First-principles data

With rVV10, we obtain for Sc_V (next to 4 Se and 2 Te) in monoclinic Mo2V2Se7Te (Cm, no. 8) (site fraction 1/4) a density of states within about 0.4 eV of the Fermi level of 0.353 states/eV per atom, a spin polarisation near the Fermi level of 26.32 %, a net spin moment of the cell of 2.936 μB and a largest spin moment on one atom of 1.011 μB. Calculations on a rhombohedral Al4NP3(11-20) slab (R3m, no. 160) (3.7-Å-thick slab) with r2SCAN yield an ionization energy of 6.14 eV. With HSE06+D3(BJ), we obtain for neutral V_S (site 6 of 10) in trigonal Hf2ZrNb2S10 (P3m1, no. 156) (45-atom cell, μi = μi(pure element)) (remark: doubtful: it includes the strain energy of another functional's geometry) a defect formation energy of 4.28 eV. With OFR2, we obtain for neutral H_i in tetragonal CaTaPd6 (P4/mmm, no. 123) (32-atom cell, μi = μi(pure element)) (remark: doubtful: it includes the strain energy of another functional's geometry) a defect formation energy of -0.25 eV. Calculations on a tetragonal BaSrW2O8(100) slab (I-4m2, no. 119) (3.9-Å-thick slab) with r²SCAN+rVV10 (remark: doubtful: it includes the strain energy of another functional's geometry) yield a surface energy of 0.44 J/m2. With HSE06, we obtain for a (100) film of InSnBi (about 9 Å thick, with Hg for the outermost In) a work function of 4.07 eV. Calculations on a hexagonal CaPt2(10-10) slab (P6_3/mmc, no. 194) (13.9-Å-thick slab) with SevenNet-l3i5 (machine-learned potential) yield a surface energy of 0.99 J/m2. Calculations on a tetragonal Cd2SPo(110) slab (I-42d, no. 122) (8.9-Å-thick slab) with revTPSS yield a calculated smallest direct gap of 1.263 eV. Calculations on hexagonal Sc2HfZn6 (P6/mmm, no. 191) with PBEsol yield a lowest optical phonon at the zone centre (negative if imaginary) of 94.39 cm⁻¹. With r2SCAN, we obtain for a tetragonal EuFCl(100) slab (P4/nmm, no. 129) (6.0-Å-thick slab) a surface energy of 0.64 J/m2. With HISS, we obtain for monoclinic Pt4SSe6Te (Cm, no. 8) (remark: doubtful) a density of states within about 0.4 eV of the Fermi level of 0.088 states/eV per atom. Calculations on tetragonal Ni8BC3 (P422, no. 89) with r2SCAN yield a calculated band gap of 0.00 eV. With r2SCAN, we obtain for O_C in orthorhombic V3C (Cmcm, no. 63) (site fraction 1/6) a lattice constant a of 2.972 Å, a lattice constant b of 8.576 Å, a lattice constant c of 6.800 Å, a mean distance from the doped site to its 9 nearest neighbours of 2.362 Å and a change in volume per atom of 1.026 %. Calculations on neutral V_O in trigonal ScPbIO6 (P312, no. 149) (27-atom cell, μi = μi(pure element)) with MACE-MPA-0 (machine-learned potential) yield a defect formation energy of 1.91 eV. With PBEsol, we obtain for a hexagonal Y3IrAu2In3(10-10) slab (P-62m, no. 189) (13.2-Å-thick slab) a density of states within about 0.2 eV of the Fermi level of 0.808 states/eV per atom. With r2SCAN, we obtain for rhombohedral BaPdZn2 (R3m, no. 160) a volume of 24.3 Å³/atom. With rVV10, we obtain for Ir substituting for Te in hexagonal GaTe (P63/mmc) (1 in 16) a density of states within about 0.4 eV of the Fermi level of 0.189 states/eV per atom. With r2SCAN, we obtain for a cubic PtSbTe(001) slab (P2_13, no. 198) (13.1-Å-thick slab) a work function of 4.66 eV. Calculations on an orthorhombic BaCaCdPAs(100) slab (Cmc2_1, no. 36) (8.7-Å-thick slab) with HSEsol yield an ionization energy of 4.04 eV. With HSE06, we obtain for rhombohedral MgCd2Sn2Se5 (R3m, no. 160) (remark: doubtful: it includes the strain energy of another functional's geometry) an energy of formation of -0.66 eV/atom. Calculations on a neutral Cu-on-Zr antisite in ZrTiCu2Si4 (P4mm) (32-atom cell) with r2SCAN yield a mean outward shift of the defect site's first shell of neighbours of 0.004 Å and a largest shift of a host atom of 0.078 Å. Calculations on a slab model of the (10-10) surface of CsVMo2O8 (film thickness ~15 Å) with PBEsol yield an ionization energy of 4.27 eV. Calculations on a 2D sheet of alpha-tin monoxide (P4/nmm, no. 129) (1-layer) with LDA yield an ionization energy of 5.77 eV. In experiments on SnO (P4/nmm), the ionisation energy is 4.65 eV (film, p-type, measured in air, photoelectron spectroscopy in air). Calculations on orthorhombic CsAu2P (Cmcm, no. 63) with HSE06 yield a volume of 32.4 Å³/atom.